Computed values

bare Mo(110), surface Mo atom (bonded to 10 Mo, and to I of the adsorbate; level with the adsorbate-free surface's top heavy atom; one of 3 alike) beside reacted HI (split into I (on Mo) and H (on Mo)), coverage 0.89 per nm² / RPBE ΔSCF on r²SCAN+rVV10 geometries (remark: its lab check passed, but had no case like this; other products may be lower) / binding energy E_b of the molybdenum 3d5/2 level with respect to the Fermi energy after calibration to one experimental line: 227.66 eV / Mo 3d5/2 relative binding energy (substrate line set to zero): -0.23 eV